First-principles data

[r2SCAN+rVV10] CsTe3UZn (space group Cmcm): NV (300 K) = 8.8e+19 per cm³, E(VB) − E(VB−1) in the spin channel of the valence-band maximum = 0.00 eV, absolute energy difference between the majority- and minority-spin VBMs = 1.51 eV
[DFT-r2SCAN] GdO8RbSe2 (space group C2/m): NV (300 K) = 8.6e+20 per cm³, E(VB) − E(VB−1) in the spin channel of the valence-band maximum = 0.00 eV, absolute energy difference between the majority- and minority-spin VBMs = 0.02 eV
[r2SCAN+U+rVV10] KMnFe2Br8 (space group P1): NV (300 K) = 3.1e+20 per cm³, E(VB) − E(VB−1) in the spin channel of the valence-band maximum = 0.54 eV, absolute energy difference between the majority- and minority-spin VBMs = 0.52 eV
[DFT-r2SCAN] Mg3PuZr2N6 (space group C2/m): NV (300 K) = 1.7e+20 per cm³, E(VB) − E(VB−1) in the spin channel of the valence-band maximum = 0.11 eV, absolute energy difference between the majority- and minority-spin VBMs = 0.88 eV
[DFT-r2SCAN] As2BaO8Sc (space group C2/m): NV (300 K) = 1.6e+20 per cm³, E(VB) − E(VB−1) in the spin channel of the valence-band maximum = 0.16 eV, absolute energy difference between the majority- and minority-spin VBMs = 0.02 eV
[DFT-r2SCAN] LuNpO4 (space group R-3m): NV (300 K) = 4e+19 per cm³, E(VB) − E(VB−1) in the spin channel of the valence-band maximum = 0.55 eV, absolute energy difference between the majority- and minority-spin VBMs = 1.81 eV
[r2SCAN+U] CrF6MnNa (space group P321): NV (300 K) = 7.6e+20 per cm³, E(VB) − E(VB−1) in the spin channel of the valence-band maximum = 0.00 eV, absolute energy difference between the majority- and minority-spin VBMs = 0.78 eV
[r2SCAN+U] NiO4VZn (space group Imma): NV (300 K) = 3.5e+20 per cm³, E(VB) − E(VB−1) in the spin channel of the valence-band maximum = 0.00 eV, absolute energy difference between the majority- and minority-spin VBMs = 1.05 eV
[r2SCAN+U] C2CrFrO6 (space group R-3): NV (300 K) = 1e+21 per cm³, E(VB) − E(VB−1) in the spin channel of the valence-band maximum = 0.00 eV, absolute energy difference between the majority- and minority-spin VBMs = 0.49 eV
[r2SCAN+rVV10] MgHgUI6 (space group P312): NV (300 K) = 8.3e+18 per cm³, E(VB) − E(VB−1) in the spin channel of the valence-band maximum = 0.55 eV, absolute energy difference between the majority- and minority-spin VBMs = 0.18 eV
[r2SCAN+rVV10] C18H30N8NiO10 (space group P-1): NV (300 K) = 5.7e+20 per cm³, E(VB) − E(VB−1) in the spin channel of the valence-band maximum = 0.11 eV, absolute energy difference between the majority- and minority-spin VBMs = 0.15 eV
[DFT-r2SCAN] CFGdO3 (space group P-62m): NV (300 K) = 4.4e+20 per cm³, E(VB) − E(VB−1) in the spin channel of the valence-band maximum = 0.00 eV, absolute energy difference between the majority- and minority-spin VBMs = 0.07 eV
[DFT-r2SCAN] K3Ra2AmO6 (space group C2/m): NV (300 K) = 4.8e+20 per cm³, E(VB) − E(VB−1) in the spin channel of the valence-band maximum = 0.01 eV, absolute energy difference between the majority- and minority-spin VBMs = 0.90 eV
[r2SCAN+U] Li4CrVO6 (space group C2): NV (300 K) = 4.3e+20 per cm³, E(VB) − E(VB−1) in the spin channel of the valence-band maximum = 0.08 eV, absolute energy difference between the majority- and minority-spin VBMs = 1.28 eV
[DFT-r2SCAN] CoSi64 (space group R-3m): NV (300 K) = 5.3e+19 per cm³, E(VB) − E(VB−1) in the spin channel of the valence-band maximum = 0.00 eV, absolute energy difference between the majority- and minority-spin VBMs = 0.16 eV
[r2SCAN+U] Ac2CoNiO6 (space group R-3): NV (300 K) = 1.3e+20 per cm³, E(VB) − E(VB−1) in the spin channel of the valence-band maximum = 0.00 eV, absolute energy difference between the majority- and minority-spin VBMs = 0.38 eV
[r2SCAN+rVV10] Rb4Y3NpS8 (space group R-3m): NV (300 K) = 1.1e+20 per cm³, E(VB) − E(VB−1) in the spin channel of the valence-band maximum = 0.00 eV, absolute energy difference between the majority- and minority-spin VBMs = 1.77 eV
[r2SCAN+U] ZnCrF5 (space group C2/c): NV (300 K) = 3.8e+20 per cm³, E(VB) − E(VB−1) in the spin channel of the valence-band maximum = 0.02 eV, absolute energy difference between the majority- and minority-spin VBMs = 1.50 eV
[r2SCAN+U] CoCuF6Mg (space group C2/c): NV (300 K) = 5.9e+20 per cm³, E(VB) − E(VB−1) in the spin channel of the valence-band maximum = 0.00 eV, absolute energy difference between the majority- and minority-spin VBMs = 0.27 eV
[r2SCAN+U] B2Eu2FeO6 (space group C2/m): NV (300 K) = 8.3e+20 per cm³, E(VB) − E(VB−1) in the spin channel of the valence-band maximum = 0.00 eV
[r2SCAN+rVV10] CrKRbS3 (space group C2/c): NV (300 K) = 1.7e+20 per cm³, E(VB) − E(VB−1) in the spin channel of the valence-band maximum = 0.00 eV, absolute energy difference between the majority- and minority-spin VBMs = 0.09 eV
[DFT-r2SCAN] BrSTa (space group F-43m): NV (300 K) = 3.9e+20 per cm³, E(VB) − E(VB−1) in the spin channel of the valence-band maximum = 0.12 eV, absolute energy difference between the majority- and minority-spin VBMs = 0.52 eV
[r2SCAN+U+rVV10] Br5Fr2Ni (space group I4mm): NV (300 K) = 1.4e+20 per cm³, E(VB) − E(VB−1) in the spin channel of the valence-band maximum = 0.00 eV, absolute energy difference between the majority- and minority-spin VBMs = 0.04 eV
[r2SCAN+U+rVV10] C4H17MnN3O10S (space group P-1): NV (300 K) = 2.8e+20 per cm³, E(VB) − E(VB−1) in the spin channel of the valence-band maximum = 0.22 eV, absolute energy difference between the majority- and minority-spin VBMs = 0.57 eV